| Crystal | System | Theory | Remark | Change in the ferromagnetic slab's spin moment on coating [μB per molecule] |
|---|---|---|---|---|
| bare Co(0001) surface | ordered monolayer of the alkyne C14H26 (R-C≡CH → RCC* + ½ H2, R = dodecyl), 5.44 molecules per square nanometre, with 2 in the computational cell | optB88-vdW on rev-vdW-DF2 geometries | not checked against measurements; uncertain by about 0.2 μB | -1.7 |